Relaxed structures from a DFT study of Bi on As's site at the Ga core of the perfect 60° dislocation in GaAs (F-43m)

They can include metastable forms and reference structures, such as a clean host or a free molecule. Learned potentials proposed many of the starting structures, and made any amorphous part.

The defect in the dipole's cell (As287BiGa288, charge -2), relaxed in r2SCAN:
576
Lattice="18.9511 -19.7375 -0.8986 22.6495 19.7375 0.508 0 0 16.0337" pbc="T T T"
As 24.807 -0.424 -0.232
As 23.006 -3.708 0.002
Ga 18.332 -2.88 -0.006
Ga 25.309 -2.86 0
Ga 23.18 -6.17 0.136
As 16.097 -3.755 0.083
Bi 30.394 -3.365 0.145
As 20.649 -16.859 0.207
Ga 23.025 -16.029 0.205
As 23.186 -13.564 0.233
As 25.597 -10.29 0.227
Ga 20.927 -9.452 0.219
As 20.872 -6.992 0.158
As 27.942 -6.952 0.201
Ga 16.266 -6.194 0.221
Ga 16.134 -16.026 0.265
As 16.279 -13.574 0.325
Ga 25.55 -12.775 0.251
Ga 18.582 -12.737 0.263
As 18.623 -10.283 0.264
Ga 27.941 -9.458 0.27
Ga 30.31 -6.12 0.283
Ga 14.066 -9.481 0.385
As 14.01 -7.059 0.388
Ga 11.645 -3.018 0.415
As 11.138 -0.646 0.381
As 11.783 -10.29 0.512
Ga 33.097 -2.675 0.517
Ga 9.474 -6.368 0.621
As 7.161 -7.046 0.728
As 9.471 -3.986 0.744
As 40.446 -0.432 0.661
As 33.59 -0.259 0.721
Ga 35.973 0.468 0.676
As 36.48 2.887 0.834
Ga 5.171 -2.853 0.878
Ga 1.207 0.444 1.047
Ga 32.128 3.966 1.011
Ga 34.44 7.04 0.962
As 5.71 -0.439 1.072
Ga 8.132 0.334 1.07
As 8.822 2.742 1.136
As 32.127 6.358 1.066
As 29.893 3.112 1.172
Ga 29.813 10.284 1.169
Ga 11.359 3.448 1.274
As 11.317 5.997 1.253
Ga 13.653 6.919 1.336
Ga 27.559 7.084 1.256
As 13.66 9.436 1.281
As 27.52 9.503 1.268
Ga 25.331 13.594 1.346
Ga 25.441 3.753 1.418
As 18.406 6.15 1.414
As 25.309 6.198 1.36
Ga 20.71 6.982 1.41
As 20.67 9.444 1.383
Ga 16.003 10.266 1.356
Ga 22.972 10.286 1.358
As 23.029 12.742 1.385
As 16.075 12.753 1.359
Ga 18.432 13.56 1.403
As 25.507 16.045 1.423
As 14.444 -0.544 1.544
As 16.254 2.832 1.469
As 23.208 2.864 1.51
Ga 18.555 3.684 1.497
As 18.644 16.023 1.462
Ga 21.009 16.869 1.472
As 21.355 -0.44 1.748
Ga 16.673 0.385 1.668
Ga 23.61 0.423 1.736
As 28.239 -0.31 1.81
As 19.513 -3.717 2.019
Ga 21.787 -2.88 1.979
Ga 30.284 0.878 2.03
As 26.56 -3.653 2.067
Ga 14.93 -2.928 2.07
Ga 19.54 -16.022 2.22
Ga 22.039 -12.735 2.239
As 22.09 -10.27 2.225
Ga 24.421 -9.455 2.222
As 17.419 -7.014 2.225
As 24.387 -6.979 2.156
Ga 19.697 -6.171 2.155
Ga 26.716 -6.135 2.184
Ga 28.86 -2.705 2.242
As 17.207 -16.879 2.257
As 19.71 -13.564 2.26
Ga 15.178 -12.73 2.345
As 29.121 -10.325 2.294
Ga 17.481 -9.46 2.274
As 31.491 -6.922 2.337
As 15.197 -10.295 2.374
Ga 12.869 -6.264 2.41
As 12.749 -3.853 2.397
Ga 10.638 -9.52 2.54
Ga 33.866 -6.127 2.457
As 34.081 -3.643 2.545
As 10.613 -7.122 2.598
Ga 36.496 -2.863 2.59
As 37.008 -0.429 2.674
Ga 39.373 0.422 2.677
Ga 6.074 -6.203 2.757
Ga 8.461 -3.092 2.791
Ga 32.582 0.719 2.763
As 6.16 -3.773 2.857
Ga 35.459 3.783 2.862
As 35.537 6.209 2.944
As 2.279 -0.412 3.046
As 33.166 3.083 2.983
As 9.046 -0.726 3.096
Ga 4.653 0.438 3.076
As 5.207 2.863 3.105
Ga 7.653 3.618 3.137
Ga 30.991 7.118 3.095
As 30.963 9.52 3.15
Ga 28.761 3.913 3.188
As 7.76 6.108 3.162
As 28.712 6.322 3.244
Ga 10.141 6.888 3.237
As 12.672 2.703 3.314
Ga 12.498 10.3 3.279
Ga 26.392 10.312 3.288
As 26.425 12.748 3.334
Ga 13.147 0.236 3.428
As 26.584 2.944 3.434
Ga 14.99 3.633 3.432
As 14.881 6.116 3.364
As 21.881 6.161 3.419
Ga 17.207 6.963 3.406
Ga 24.158 7.014 3.369
As 17.183 9.439 3.369
As 24.111 9.463 3.354
Ga 19.509 10.264 3.388
As 19.577 12.729 3.404
Ga 21.903 13.569 3.401
Ga 24.439 16.894 3.444
As 19.765 2.857 3.525
Ga 22.038 3.704 3.499
As 22.108 16.026 3.466
As 17.894 -0.447 3.719
Ga 20.153 0.41 3.713
As 24.806 -0.424 3.783
Ga 27.019 0.535 3.753
As 22.991 -3.709 4.018
Ga 18.331 -2.88 4.002
Ga 25.288 -2.868 4.023
Ga 23.178 -6.172 4.145
As 16.096 -3.755 4.091
As 20.649 -16.858 4.216
Ga 23.026 -16.026 4.214
As 23.19 -13.56 4.242
As 25.606 -10.278 4.236
Ga 20.925 -9.453 4.228
As 20.871 -6.994 4.167
As 27.957 -6.923 4.212
Ga 16.266 -6.194 4.229
As 30.336 -3.433 4.218
Ga 16.125 -16.032 4.274
As 16.276 -13.578 4.334
Ga 25.554 -12.767 4.26
Ga 18.579 -12.74 4.272
As 18.621 -10.285 4.273
Ga 27.953 -9.441 4.278
Ga 30.298 -5.985 4.294
Ga 14.066 -9.481 4.394
As 14.01 -7.059 4.397
Ga 11.644 -3.018 4.423
As 11.138 -0.646 4.391
As 11.783 -10.29 4.521
Ga 32.885 -2.728 4.517
Ga 9.474 -6.368 4.63
As 7.162 -7.047 4.736
As 40.445 -0.432 4.673
As 33.534 -0.312 4.728
Ga 35.936 0.444 4.683
As 9.471 -3.986 4.752
As 36.469 2.87 4.844
Ga 5.172 -2.853 4.887
Ga 32.129 3.966 5.02
Ga 34.439 7.041 4.971
As 5.712 -0.439 5.081
Ga 8.134 0.333 5.079
Ga 1.207 0.444 5.057
As 8.823 2.742 5.145
As 32.126 6.358 5.074
As 29.892 3.113 5.175
Ga 29.813 10.283 5.177
Ga 11.359 3.448 5.282
As 11.317 5.997 5.263
Ga 13.655 6.914 5.349
Ga 27.559 7.083 5.266
As 13.665 9.428 5.299
As 27.52 9.503 5.276
Ga 25.438 3.76 5.432
As 18.406 6.149 5.423
As 25.307 6.203 5.372
Ga 20.71 6.983 5.419
As 20.67 9.444 5.392
Ga 16.005 10.268 5.366
Ga 22.972 10.286 5.367
As 23.029 12.742 5.395
As 16.07 12.756 5.371
Ga 18.43 13.557 5.413
Ga 25.332 13.594 5.355
As 25.508 16.045 5.433
As 16.254 2.832 5.478
As 23.207 2.865 5.519
Ga 18.555 3.684 5.506
As 18.652 16.019 5.484
Ga 21.015 16.868 5.485
As 14.444 -0.544 5.553
Ga 16.672 0.385 5.677
Ga 23.606 0.423 5.743
As 21.352 -0.439 5.757
As 28.265 -0.352 5.783
As 19.507 -3.718 6.03
Ga 21.779 -2.88 5.992
Ga 30.28 0.877 6.024
As 26.598 -3.652 6.056
Ga 14.929 -2.928 6.078
Ga 28.95 -2.763 6.144
Ga 19.537 -16.023 6.229
Ga 22.039 -12.735 6.247
As 22.092 -10.27 6.233
Ga 24.423 -9.453 6.23
As 17.417 -7.015 6.233
As 24.387 -6.978 6.164
Ga 19.695 -6.172 6.163
Ga 26.714 -6.13 6.19
As 17.203 -16.88 6.265
As 19.709 -13.564 6.268
As 29.121 -10.319 6.302
Ga 17.48 -9.461 6.282
As 31.48 -6.89 6.325
Ga 15.176 -12.731 6.353
As 15.196 -10.296 6.382
Ga 12.869 -6.264 6.419
As 12.748 -3.853 6.406
Ga 10.637 -9.521 6.548
Ga 33.857 -6.119 6.468
As 34.03 -3.638 6.522
As 10.613 -7.123 6.606
Ga 36.462 -2.862 6.583
As 36.991 -0.431 6.681
Ga 39.362 0.422 6.684
Ga 6.074 -6.203 6.765
Ga 8.463 -3.092 6.799
Ga 32.569 0.715 6.768
As 6.162 -3.773 6.864
Ga 35.457 3.781 6.869
As 33.165 3.078 6.99
As 35.536 6.207 6.952
As 9.048 -0.726 7.105
As 2.28 -0.412 7.055
Ga 4.653 0.439 7.084
As 5.207 2.864 7.113
Ga 7.653 3.62 7.146
Ga 30.991 7.116 7.104
Ga 28.763 3.906 7.196
As 7.761 6.111 7.17
Ga 10.141 6.891 7.246
As 30.963 9.519 7.159
As 12.672 2.703 7.323
As 28.712 6.317 7.252
Ga 12.491 10.321 7.276
Ga 26.393 10.312 7.296
As 26.427 12.747 7.342
Ga 13.147 0.236 7.437
As 26.594 2.92 7.431
Ga 14.99 3.632 7.442
As 14.882 6.114 7.375
As 21.881 6.161 7.428
Ga 17.207 6.963 7.415
Ga 24.157 7.017 7.379
As 17.183 9.44 7.379
As 24.111 9.465 7.364
Ga 19.51 10.263 7.397
As 19.576 12.728 7.414
Ga 21.902 13.568 7.41
As 19.764 2.857 7.534
Ga 22.037 3.704 7.507
As 22.11 16.025 7.478
Ga 24.44 16.894 7.454
As 17.892 -0.448 7.727
Ga 20.15 0.411 7.721
Ga 27.043 0.499 7.737
As 24.813 -0.427 7.782
As 23.006 -3.708 8.017
Ga 18.325 -2.881 8.011
Ga 25.312 -2.868 8.016
As 16.092 -3.756 8.1
As 20.648 -16.858 8.224
Ga 23.026 -16.026 8.222
As 23.19 -13.56 8.25
As 25.606 -10.277 8.244
Ga 20.926 -9.453 8.235
As 20.871 -6.993 8.175
As 27.958 -6.921 8.217
Ga 16.265 -6.195 8.238
Ga 23.178 -6.17 8.152
As 30.346 -3.438 8.187
Ga 16.122 -16.033 8.282
As 16.275 -13.579 8.342
Ga 25.554 -12.766 8.268
Ga 18.578 -12.74 8.28
As 18.621 -10.285 8.281
Ga 27.953 -9.437 8.287
Ga 30.302 -5.985 8.299
Ga 14.065 -9.481 8.402
As 14.009 -7.059 8.405
Ga 11.645 -3.018 8.432
As 11.139 -0.645 8.4
As 11.782 -10.291 8.529
Ga 32.881 -2.735 8.521
Ga 9.474 -6.368 8.638
As 7.162 -7.047 8.745
As 40.44 -0.433 8.678
As 33.52 -0.313 8.737
Ga 35.924 0.442 8.693
As 9.471 -3.986 8.761
Ga 5.175 -2.853 8.895
As 36.466 2.868 8.851
Ga 32.13 3.963 9.027
Ga 34.439 7.04 8.979
As 5.713 -0.439 9.089
Ga 8.134 0.334 9.087
Ga 1.204 0.445 9.064
As 32.127 6.356 9.082
As 8.822 2.743 9.153
As 29.893 3.114 9.187
Ga 29.812 10.283 9.185
Ga 11.359 3.449 9.291
As 11.317 5.999 9.27
Ga 27.56 7.081 9.273
As 13.66 9.441 9.298
As 27.52 9.501 9.285
Ga 25.444 3.751 9.426
As 18.406 6.149 9.432
As 25.31 6.196 9.375
Ga 13.652 6.922 9.354
Ga 20.711 6.982 9.428
As 20.672 9.442 9.4
Ga 16.003 10.272 9.373
Ga 22.973 10.286 9.376
As 23.031 12.741 9.403
As 16.067 12.759 9.377
Ga 18.425 13.559 9.42
Ga 25.333 13.593 9.363
As 25.512 16.043 9.44
As 16.255 2.829 9.486
As 23.209 2.863 9.524
Ga 18.554 3.684 9.515
As 18.632 16.022 9.479
Ga 21.002 16.869 9.489
As 14.443 -0.545 9.562
Ga 16.673 0.384 9.686
Ga 23.608 0.421 9.742
As 21.353 -0.44 9.761
As 28.265 -0.352 9.787
As 19.508 -3.718 10.034
Ga 21.781 -2.881 9.988
Ga 30.277 0.882 10.05
As 26.596 -3.653 10.058
Ga 14.929 -2.928 10.088
Ga 28.95 -2.766 10.107
Ga 19.537 -16.022 10.236
As 22.091 -10.27 10.241
Ga 24.422 -9.454 10.238
As 17.417 -7.015 10.242
As 24.386 -6.979 10.171
Ga 19.695 -6.172 10.171
Ga 26.713 -6.131 10.194
As 17.203 -16.88 10.273
As 19.709 -13.564 10.276
Ga 22.039 -12.735 10.255
As 29.121 -10.32 10.31
Ga 17.48 -9.461 10.29
As 31.48 -6.889 10.332
Ga 15.177 -12.731 10.361
As 15.196 -10.296 10.39
Ga 12.869 -6.265 10.427
As 12.748 -3.853 10.415
Ga 33.856 -6.119 10.477
As 34.028 -3.639 10.529
Ga 10.637 -9.521 10.557
As 10.613 -7.122 10.615
Ga 36.461 -2.861 10.591
As 36.991 -0.431 10.686
Ga 39.363 0.422 10.69
Ga 6.074 -6.204 10.774
Ga 8.463 -3.092 10.808
Ga 32.57 0.718 10.784
As 6.161 -3.773 10.874
Ga 35.458 3.782 10.876
As 33.166 3.08 10.999
As 35.536 6.208 10.961
As 9.047 -0.726 11.113
As 2.28 -0.412 11.06
Ga 4.653 0.439 11.091
As 5.207 2.864 11.121
Ga 30.991 7.117 11.111
Ga 7.653 3.62 11.153
Ga 28.766 3.909 11.205
As 7.761 6.111 11.178
As 30.963 9.52 11.166
As 12.672 2.702 11.331
As 28.712 6.32 11.261
Ga 10.141 6.891 11.254
Ga 12.491 10.321 11.282
Ga 26.393 10.311 11.305
Ga 13.147 0.235 11.446
As 26.591 2.933 11.435
Ga 14.99 3.63 11.448
As 14.883 6.112 11.377
As 21.882 6.16 11.436
Ga 17.207 6.963 11.422
Ga 24.16 7.011 11.385
As 17.184 9.439 11.384
As 24.112 9.46 11.372
Ga 19.511 10.262 11.404
As 19.578 12.727 11.417
As 26.426 12.746 11.351
Ga 21.904 13.568 11.416
As 19.766 2.857 11.542
Ga 22.04 3.703 11.514
As 22.114 16.024 11.475
Ga 24.442 16.894 11.457
As 17.895 -0.447 11.736
Ga 20.154 0.41 11.728
Ga 27.024 0.521 11.723
As 24.806 -0.426 11.784
As 22.992 -3.711 12.019
Ga 18.332 -2.88 12.019
Ga 25.29 -2.87 12.008
As 16.096 -3.755 12.109
As 20.649 -16.858 12.231
Ga 23.026 -16.026 12.229
Ga 20.926 -9.453 12.244
As 20.87 -6.994 12.183
As 27.956 -6.926 12.222
Ga 16.266 -6.194 12.246
Ga 23.178 -6.172 12.159
As 30.333 -3.433 12.153
Ga 16.125 -16.031 12.291
As 23.189 -13.56 12.258
Ga 25.553 -12.768 12.277
Ga 18.579 -12.739 12.289
As 18.621 -10.285 12.289
As 25.605 -10.279 12.252
Ga 27.953 -9.443 12.296
Ga 30.295 -5.986 12.304
As 16.277 -13.577 12.35
Ga 14.066 -9.48 12.41
As 14.01 -7.058 12.414
Ga 11.645 -3.018 12.441
As 11.139 -0.646 12.408
As 11.783 -10.289 12.537
Ga 32.888 -2.727 12.53
Ga 9.474 -6.368 12.647
As 40.446 -0.432 12.682
As 33.536 -0.311 12.744
Ga 35.938 0.446 12.703
As 7.161 -7.047 12.753
As 9.471 -3.986 12.77
Ga 5.172 -2.853 12.904
As 36.47 2.872 12.86
Ga 32.131 3.969 13.035
Ga 34.44 7.042 12.987
As 5.711 -0.439 13.097
Ga 8.133 0.333 13.095
Ga 1.208 0.444 13.07
As 32.127 6.361 13.091
As 8.822 2.742 13.161
As 29.896 3.116 13.197
Ga 29.813 10.283 13.194
Ga 11.358 3.447 13.298
As 11.317 5.996 13.277
Ga 27.56 7.082 13.282
As 13.667 9.425 13.295
As 27.52 9.502 13.294
Ga 25.445 3.748 13.442
As 18.407 6.149 13.439
As 25.311 6.194 13.385
Ga 13.655 6.912 13.356
Ga 20.711 6.982 13.436
As 20.671 9.443 13.408
Ga 16.005 10.269 13.379
Ga 22.973 10.285 13.383
As 23.03 12.741 13.411
As 16.072 12.756 13.382
Ga 18.431 13.556 13.424
Ga 25.331 13.594 13.371
As 25.507 16.044 13.448
As 16.255 2.831 13.495
As 23.209 2.863 13.533
Ga 18.556 3.684 13.523
As 18.658 16.018 13.471
Ga 21.018 16.868 13.488
As 14.445 -0.544 13.571
Ga 16.674 0.385 13.694
As 21.356 -0.44 13.771
As 28.236 -0.296 13.77
Ga 23.611 0.422 13.751
As 19.513 -3.717 14.045
As 26.555 -3.656 14.047
Ga 21.788 -2.881 14.002
Ga 28.849 -2.697 13.983
Ga 30.287 0.876 14.04
Ga 14.931 -2.928 14.096
Ga 19.54 -16.022 14.244
As 22.091 -10.27 14.25
Ga 24.422 -9.456 14.246
As 24.386 -6.979 14.18
Ga 19.697 -6.171 14.18
Ga 26.716 -6.138 14.199
As 17.208 -16.879 14.28
As 19.71 -13.563 14.285
Ga 22.04 -12.735 14.263
As 29.121 -10.325 14.318
Ga 17.481 -9.46 14.299
As 17.418 -7.014 14.25
As 31.495 -6.926 14.319
Ga 15.178 -12.731 14.369
As 15.197 -10.295 14.399
Ga 12.869 -6.264 14.436
As 12.749 -3.853 14.423
Ga 33.867 -6.124 14.486
As 34.089 -3.639 14.514
Ga 10.637 -9.521 14.565
As 10.613 -7.122 14.623
Ga 36.502 -2.865 14.58
As 37.01 -0.429 14.692
Ga 39.374 0.422 14.696
Ga 6.074 -6.203 14.782
Ga 8.462 -3.092 14.817
Ga 32.582 0.715 14.784
As 6.16 -3.773 14.882
Ga 35.457 3.783 14.884
As 33.164 3.082 15.007
As 35.536 6.209 14.969
As 9.045 -0.726 15.121
As 2.278 -0.412 15.069
Ga 4.652 0.438 15.1
As 5.206 2.863 15.129
Ga 30.991 7.117 15.121
Ga 7.652 3.618 15.162
Ga 28.765 3.908 15.215
As 7.76 6.108 15.186
As 30.963 9.52 15.175
As 12.672 2.703 15.339
As 28.712 6.319 15.27
Ga 10.141 6.888 15.261
Ga 12.501 10.298 15.276
Ga 26.392 10.312 15.313
As 14.881 6.116 15.388
As 21.882 6.16 15.444
Ga 17.206 6.963 15.43
Ga 24.159 7.013 15.393
As 17.182 9.439 15.393
As 24.112 9.461 15.38
Ga 19.509 10.264 15.413
As 19.577 12.729 15.428
As 26.425 12.747 15.359
Ga 21.903 13.569 15.424
Ga 13.147 0.236 15.454
As 26.593 2.926 15.453
Ga 14.99 3.633 15.457
Ga 22.039 3.703 15.524
As 22.107 16.026 15.488
Ga 24.438 16.894 15.468
As 19.766 2.857 15.551
As 17.895 -0.447 15.744
Ga 20.155 0.41 15.738
Ga 27.03 0.508 15.763
